Calculated properties

formula & space group & method & remark & energy of mixing from LiSrCuF6 and LiSrCuCl6 in the P312 structure [meV/atom] \\
\hline
Cl$_3$CuF$_3$LiSr & P1 & HISS & not the ground state; doubtful: the cell and its end members may not have kept one structure & 7.914 \\